According to DFT-r2SCAN, CrSi2-type WAl$_{2}$ (remark: doubtful: the cell is unstable against strain in DFT) has an elastic constant C$_{11}$ of 305.2 GPa, an elastic constant C$_{12}$ of 94.15 GPa, an elastic constant C$_{13}$ of 87.74 GPa, an elastic constant C$_{33}$ of 401.9 GPa and an elastic constant C$_{44}$ of -171.2 GPa.

According to SevenNet-0 (machine-learned potential), InAgO [P4/mmm] (remark: doubtful: it relaxed to a cell whose proportions differ from the given one's by over 8%) has an elastic constant C$_{11}$ of 98.01 GPa, an elastic constant C$_{12}$ of 91.77 GPa, an elastic constant C$_{13}$ of 33.76 GPa, an elastic constant C$_{33}$ of 152.1 GPa and an elastic constant C$_{44}$ of 5.79 GPa.

At the SevenNet-0 (machine-learned potential) level, Ba$_{2}$CuSe$_{3}$ [P-6] shows an elastic constant C$_{11}$ of 31.13 GPa, an elastic constant C$_{12}$ of 39.33 GPa, an elastic constant C$_{13}$ of 15.81 GPa, an elastic constant C$_{33}$ of 54.04 GPa and an elastic constant C$_{44}$ of 6.92 GPa.

According to SevenNet-l3i5 (machine-learned potential), NaLiO$_{2}$ [P6$_{3}$/mmc] (remark: doubtful: the cell is unstable against strain in DFT) has an elastic constant C$_{11}$ of -17.34 GPa, an elastic constant C$_{12}$ of 240.8 GPa, an elastic constant C$_{13}$ of 25.89 GPa, an elastic constant C$_{33}$ of 79.11 GPa and an elastic constant C$_{44}$ of 11.63 GPa.

According to PET-MAD-S 1.6 (machine-learned potential), TlScF$_{4}$ [P4/mmm] (remark: doubtful: the cell is unstable against strain in DFT) has an elastic constant C$_{11}$ of 163.5 GPa, an elastic constant C$_{12}$ of 10.46 GPa, an elastic constant C$_{13}$ of 12.22 GPa, an elastic constant C$_{33}$ of 79.31 GPa and an elastic constant C$_{44}$ of -20.01 GPa.

According to MACE-MPA-0 (machine-learned potential), NbSiC$_{2}$ [P3m1] has an elastic constant C$_{11}$ of 240.7 GPa, an elastic constant C$_{12}$ of 113.2 GPa, an elastic constant C$_{13}$ of 104.8 GPa, an elastic constant C$_{33}$ of 245.7 GPa and an elastic constant C$_{44}$ of -45.72 GPa.

At the DFT-PBE level, ZnTeO$_{4}$ [F-43m] shows an elastic constant C$_{11}$ of 57.05 GPa, an elastic constant C$_{12}$ of 54.09 GPa and an elastic constant C$_{44}$ of 0.19 GPa.

According to PET-OMAD-S (machine-learned potential), ScBN2 [P3m1] has an elastic constant C$_{11}$ of -777.8 GPa, an elastic constant C$_{12}$ of 1078 GPa, an elastic constant C$_{13}$ of 147.1 GPa, an elastic constant C$_{33}$ of 365.3 GPa and an elastic constant C$_{44}$ of -419.3 GPa.

At the PET-OMAD-S (machine-learned potential) level, SrZn2PAs [P4mm] shows an elastic constant C$_{11}$ of 106.8 GPa, an elastic constant C$_{12}$ of 13.32 GPa, an elastic constant C$_{13}$ of 34.73 GPa, an elastic constant C$_{33}$ of 75.42 GPa and an elastic constant C$_{44}$ of -6.96 GPa.

At the PET-OMat-S+D3(BJ) (machine-learned potential) level, Cu2PbSiSe4 [I-4] shows an elastic constant C$_{11}$ of 63.04 GPa, an elastic constant C$_{12}$ of 45.22 GPa, an elastic constant C$_{13}$ of 48.62 GPa, an elastic constant C$_{33}$ of 72.55 GPa and an elastic constant C$_{44}$ of -42.01 GPa.

At the vdW-DF-C09 level, Cd$_{2}$AgIn [F-43m] (remark: doubtful: the cell is unstable against strain in DFT) shows an elastic constant C$_{11}$ of 58.82 GPa, an elastic constant C$_{12}$ of 87.59 GPa and an elastic constant C$_{44}$ of 7.72 GPa.

At the SevenNet-0 (machine-learned potential) level, GaAlNAs [P-6m2] (remark: doubtful: it relaxed to a cell whose proportions differ from the given one's by over 8%) shows an elastic constant C$_{11}$ of 104.3 GPa, an elastic constant C$_{12}$ of 216.0 GPa, an elastic constant C$_{13}$ of 36.57 GPa, an elastic constant C$_{33}$ of 44.32 GPa and an elastic constant C$_{44}$ of 23.98 GPa.